First-principles data

Nb2Pd2LiAg (Amm2) / DFT-PBEsol (remark: without LO-TO splitting) / highest Γ-point phonon frequency 437 1/cm
Ba5Sb2OTe (P4/mmm), on the lattice of Ba5Sb2OSe / DFT-PBEsol (remark: without LO-TO splitting) / highest Γ-point phonon frequency 241 1/cm
Ta6TiVCo4 (Amm2) / PET-OMat-S (machine-learned potential) / polycrystalline shear modulus in the Voigt-Reuss-Hill approximation 59.99 GPa / E_VRH 163.9 GPa / ω_max(Γ) of the simulation cell 314.7 1/cm / ΔH_mix relative to Ta₃TiCo₂ (Fmm2) and Ta₃VCo₂ (Fmm2) -0.815 meV/atom / ν_VRH 0.366 / polycrystalline longitudinal elastic wave velocity vl 4.670 km/s
YZrF₆ (Fm3̄m, No. 225), [110] axis strained by +1.5%, remaining dimensions unchanged / DFT-HSE06 / computed bandgap energy 0.00 eV